(0001) Na3As-type Rb3As surface, 16.3 Å film; DFT (LDA) (remark: doubtful: it includes the strain energy of another functional's geometry); surface energy: 0.2 J/m2
(001) VW2Si6 surface [Fmmm, No. 69], 6.8 Å film; SevenNet-0 (machine-learned potential); surface energy: 1.5 J/m2